Simulation summary

| Compound | Case | Method | Result |
|---|---|---|---|
| adsorbate-free Ge(001)-(2×1) | reaction SiH3CH3(g) → SiH2CH3* + H* (dissociative adsorption) at neighbouring atoms of two dimers in one row (bare Ge and bare Ge), 2.56 nm² simulation cell | r²SCAN+rVV10 | length of the new Si-Ge bond in the product 2.38 Å; length of the new H-Ge bond in the product 1.55 Å |
| Si(001) surface with a 2×1 surface unit cell and H termination | reaction SiH2(g) + H* → SiH3* (insertion in a surface bond) at a surface Ge atom next to Ge, 2.36 nm² simulation cell | r²SCAN+rVV10 | length of the new Si-Ge bond in the product 2.37 Å; length of the new Si-H bond in the product 1.49 Å |